Computed values

## AgZnInSe3 (C2221), carriers: both
HSE06 results
least vertical distance from the holes' band to the next, near its edge, in HSE06: 0.03 eV